{"compound": "TiN (100), bare", "system": "pyrrole adsorbed, 1.16 nm² cell", "method": "transition-state theory on rev-vdW-DF2//r²SCAN+rVV10", "remark": "not checked against measurements", "Arrhenius activation energy for molecular desorption (250 °C) [eV]": 0.56, "common logarithm of k_des in s⁻¹ for the molecularly adsorbed species leaving intact at 150 °C": 9.4, "common logarithm of k_des in s⁻¹ for the molecularly adsorbed species leaving intact at 250 °C": 10.7, "common logarithm of k_des in s⁻¹ for the molecularly adsorbed species leaving intact at 350 °C": 11.6, "common logarithm of k_des in s⁻¹ for the molecularly adsorbed species leaving intact at 450 °C": 12.2}
{"compound": "wurtzite GaN with Zn on 8.33% of the cation sites and Ti on 8.33% of the cation sites", "system": "stress-free, one quasi-random Ga40Zn4Ti4N48 cell", "method": "HSE", "remark": "this method missed its lab check", "calculated electronic band gap (counting any defect levels) [eV]": 2.90}
{"compound": "the gas-phase reaction ZnCl2 + NH3 → ZnCl(NH2) + HCl", "method": "ωB97M-V//PBE0-D3(BJ)", "remark": "not checked against measurements", "enthalpy change of the reaction at 298 K [kJ/mol]": 102.5, "ΔGr at 298 K and 1 bar [kJ/mol]": 98, "ΔGr at 500 K and 1 bar [kJ/mol]": 94, "ΔGr at 700 K and 1 bar [kJ/mol]": 90}
{"compound": "Si at the fcc Ir Σ9 (221)[11̄0] symmetric tilt GB", "system": "most stable interstitial site, one solute atom per 0.89 nm²", "method": "r²SCAN", "remark": "this method missed its lab check", "segregation energy relative to a substitutional site in bulk Ir (negative = favorable segregation) [eV]": -0.71}
{"compound": "amorphous SiO2 with 4.1 OH per nm², carrying the product of O-H* + Ru(C6H6)(chd) → O-Ru(C6H6)(chd·H)*", "system": "reaction Ru(C6H6)(chd·H)* + H2 → RuH(C6H6)* + chd·H2, 1.45 nm² cell, gas at 10 Pa", "method": "transition-state theory on ωB97M-V//r²SCAN+rVV10", "remark": "not checked against measurements; a lower path may exist; one patch of a glass that a learned potential made; the precursor's own reaction is doubtful; the reference surface relaxed to a lower form; the slab has a lower form", "log10(r_net / s⁻¹) per site at 150 °C, competing reactions neglected": -9.7, "log10(r_net / s⁻¹) per site at 250 °C, competing reactions neglected": -6.9, "log10(r_net / s⁻¹) per site at 350 °C, competing reactions neglected": -5.0, "log10(r_net / s⁻¹) per site at 450 °C, competing reactions neglected": -3.7}
{"compound": "a (001) superlattice of rutile TiO2 and HfO2", "system": "1 and 1 cation planes in turn, stress-free, space group Cmm2, the ideal rutile cell's axes a ≤ b, single domain at 0 K and fixed strain", "method": "DFT-LDA", "remark": "the same calculation in r2SCAN+rVV10 missed its lab check; the cell is polar, so this may be a frozen ferroelectric's response; undoped rutile TiO2 comes out much too soft", "lowest eigenvalue of ε(0)": 33.2, "second-largest principal static dielectric constant": 36.4, "ε_static (largest eigenvalue)": 38.8}
{"compound": "gas-phase dissociative electron attachment e⁻ + InPhCl2 → InCl2 + Ph⁻", "method": "ωB97M-V//ωB97X-D3(BJ)", "remark": "not checked against measurements", "reaction threshold energy from thermochemistry at 0 K [eV]": 2.01}
{"compound": "amorphous Al2O3 with 7.2 OH per nm²", "system": "reaction O-H* + BuCN → O-(BuCN·H)* (BuCN = pentanenitrile), 1.11 nm² cell, gas at 10 Pa", "method": "transition-state theory on optB88-vdW//r²SCAN+rVV10", "remark": "r2SCAN+rVV10 missed its lab check on sticking probabilities; a higher saddle may lie on the way; one patch of a glass that a learned potential made; the slab has a lower form", "Arrhenius Ea of the reaction from the adsorbed state at 250 °C [eV]": 1.22, "log10 of the rate constant from the adsorbed state in s⁻¹ at 250 °C": -0.1, "log10 of the backward rate constant (s⁻¹) at 250 °C": 5.9, "log10 of the forward rate per site in s⁻¹ at 250 °C, ignoring the reverse reaction": -2.2}
{"compound": "single Nb atom on freestanding monolayer 1H-MoS₂ with a V_Mo defect", "system": "where it lands", "method": "r²SCAN+rVV10", "remark": "this method missed its lab check", "absolute out-of-plane displacement from the sheet mid-plane [Å]": 0.00}
{"compound": "decomposition of adsorbed SiH₃OC(CH₃)(CHC(CH₃)(O)) to adsorbed SiH₂OC(CH₃)(CHC(CH₃)(O)) and an adsorbed hydrogen atom on the silicon-terminated (011) surface of PtSi (indexed with b < a < c)", "method": "optB88-vdW//rev-vdW-DF2", "remark": "not checked against measurements; a lower, chelated state may have been missed", "reaction energy at infinite separation of the adsorbed species [eV]": -0.81}
{"compound": "homogeneous gas-phase protolytic reaction between SiH₃N(CH₃)₂ and HCl producing SiH₃Cl and HN(CH₃)₂", "method": "CCSD(T)//ωB97X-D3(BJ)", "remark": "the same calculation in ωB97M-V missed its lab check on activation energies", "enthalpic barrier at 298 K from infinitely separated reactants along the singlet reaction path [kJ/mol]": -21.3}
{"compound": "oxygen at the Σ3 (110) twist boundary in body-centered cubic molybdenum", "system": "most stable site, one solute atom per 0.84 nm²", "method": "r²SCAN", "d_min(O-Mo) at the O solute [Å]": 2.02, "Bader charge of the O solute [e]": -1.29, "Voronoi polyhedral volume of the O solute atom [Å³]": 9.7}